First-principles data

gas-phase electron-impact dissociative ionization HNiPr$_{2}$ + e⁻ → NiPr$_{2}$⁺ (rearranged) + H + 2e⁻, parent molecule: diisopropylamine by CCSD(T)//ωB97X-D3(BJ) -> thermochemical threshold energy at 0 K 9.10 eV
the gas-phase ion-pair formation e⁻ + Ge(allyl)Me3 → Ge(allyl)Me2⁺ + CH3⁻ + e⁻ by ωB97M-V//ωB97X-D3(BJ) (remark: not checked against measurements) -> thermochemical threshold energy at 0 K 9.37 eV
gas-phase dissociative ionization e⁻ + pyrimidine → C4H3N2⁺ (SMILES [c]1cncnc1) + H + 2 e⁻ by CCSD(T)//ωB97X-D3(BJ) -> thermochemical threshold energy at 0 K 13.69 eV
gas-phase dissociative ionization e⁻ + MoCl5(NMe3) → MoCl5⁺ + NMe3 + 2 e⁻ by B2GP-PLYP-D3(BJ)//ωB97X-D3(BJ) (remark: not checked against measurements) -> thermochemical threshold energy at 0 K 9.90 eV